Calculated properties

intermetallic LiY2Cu2 (P4/mbm), under 2 GPa / HISS (remark: doubtful) / N(E) within ~0.2 eV of EF 0.713 states/eV per atom
intermetallic Ta2Co (I4/mcm), (110) in-plane biaxial strain of -1% / TM (remark: doubtful: the average over energy may be far from the value at the Fermi level itself, and can even change the other way) / N(E) within ~0.2 eV of EF 0.851 states/eV per atom
hafnium aluminum carbide (Hf2Al2C) (R-3m) / HSE / N(E) within ~0.2 eV of EF 0.341 states/eV per atom
hafnium zirconium selenide (Hf5ZrSe3) (R3) / SCAN / N(E) within ~0.2 eV of EF 0.341 states/eV per atom